Computed values

Compound	Space group	System	Theory	Lattice volume expansion due to a single sodium interstitial [Å3]	Change in total magnetic moment of the cell on adding one Na atom [Bohr magnetons]
MgHgSeS	R3m	interstitial Na	r²SCAN+rVV10	20.3	0.00
YTa$_3$N$_6$ (yttrium tantalum nitride)	P2$_1$/m, #11	sodium interstitial defect (Na$_\text{i}$)	DFT (r2SCAN)	22.8	0.00